Computed values

r2SCAN predicts that Nb2VSnO8 (Imm2, orthorhombic) (remark: doubtful: the cell and its end members may not have kept one structure) has a ΔE_mix vs. Immm VSn3O8 and Immm Nb3VO8 of 0.696 meV/atom.